HSE06 hybrid DFT predicts that MgCdSi2As4 (I-4) has a V/N of 23.7 Å³/atom.
r2SCAN meta-GGA predicts that SrNiF4 (Cmc21) has a formation enthalpy of -3.24 eV/atom.
r2SCAN meta-GGA gives Co3RuO8 (Immm) a modulus of rigidity (G) of 130 GPa and an E of 336 GPa.
r2SCAN meta-GGA gives the (110) tetragonal zinc orthotitanate surface a surface energy of 1.07 J/m^2.
DFT (PBEsol) predicts that CoNi3Ge4 (Pm) has a net spin moment of 0.00 μB/atom.
r2SCAN+rVV10 gives RbLiSe (P4/nmm) a V/N of 26.0 Å³/atom.
HSE06 hybrid DFT predicts that Sb4Te3S3 (Cm) has a computed bandgap energy of 0.32 eV.
r2SCAN meta-GGA predicts that the (0001) surface of YIr3 (R-3m) has a r2SCAN-calculated energy of nondissociative adsorption of N2 of -1.80 eV.